r2SCAN+U and HSE06 predicts that MgFeO(BO$_3$) (Pnma) has a low-frequency dielectric constant of 11.8.
r2SCAN + spin-orbit coupling gives the bismuth scandium sulfide BiSc$_3$S$_6$ (P2$_1$/m) an intrinsic conductivity normalised by the relaxation time τ at 900 K of 0.00040 ×10¹⁸ per Ω m s.
r2SCAN+U gives the zinc manganese niobium oxide Zn$_2$Mn$_2$Nb$_2$O$_9$ (P-3c1) a high-frequency edge of the phonon DOS of 784 cm-1, a mean vibrational frequency of 332 cm-1, a Debye temperature from the first moment of the phonon density of states of 638 K, a widest gap in the phonon density of states of 0 cm-1, a vibrational zero-point energy of 61.8 meV per atom and a constant-volume specific heat capacity at 298 K of 0.517 kJ/(kg K).
r2SCAN+U predicts that RbVF$_4$·2H$_2$O (C2/c) (temp. 300 K) has a phonon frequency below which 50% of the heat is carried for a grain size of 100 nm of 57 cm-1 and a phonon frequency below which 90% of the heat is carried for a grain size of 100 nm of 329 cm-1.
r2SCAN+rVV10 predicts that Ag$_3$VSe$_3$S (R3m) has a high-frequency edge of the phonon DOS of 409 cm-1, a zone-center wavenumber ν$_{LO}$ of the highest longitudinal mode of 405 cm-1, a mean vibrational frequency of 159 cm-1, a Debye temperature from the first moment of the phonon density of states of 305 K, a widest gap in the phonon density of states of 74 cm-1 and a vibrational zero-point energy of 29.6 meV per atom.
r2SCAN+U gives CoIn2O4 (Fd-3m) (at 300 K) a phonon frequency below which 50% of the heat is carried for a grain size of 100 nm of 82 cm-1 and a phonon frequency below which 90% of the heat is carried for a grain size of 100 nm of 186 cm-1.
r2SCAN + spin-orbit coupling predicts that electrons in AgCuIn2Se4 (I-4) (remark: The undoped crystal's own electrons and holes change the coefficient by 10 μV/K or more up to 10¹⁸ per cm³ at 600 K and up to 10¹⁹ at 900 K, and the second set's often at heavier doping and lower temperature too. Those values hang on the gap, and on giving electrons and holes the same relaxation time. r2SCAN usually makes a gap too narrow. HSE06 gives these bands a gap of 0.77 eV) has a maximum power factor per unit relaxation time (PF/τ) for Seebeck magnitudes ≥ 100 μV/K at 300 K of 0.62 ×10¹⁰ W/(m K² s), a maximum power factor per unit relaxation time (PF/τ) for Seebeck magnitudes ≥ 100 μV/K at 600 K of 2.0 ×10¹⁰ W/(m K² s) and a maximum power factor per unit relaxation time (PF/τ) for Seebeck magnitudes ≥ 100 μV/K at 900 K of 3.9 ×10¹⁰ W/(m K² s).
r2SCAN+U predicts that Ba4FeTaO8 (Cmmm) (at 600 K) has a phonon frequency below which 50% of the heat is carried for a grain size of 100 nm of 60 cm-1 and a phonon frequency below which 90% of the heat is carried for a grain size of 100 nm of 274 cm-1.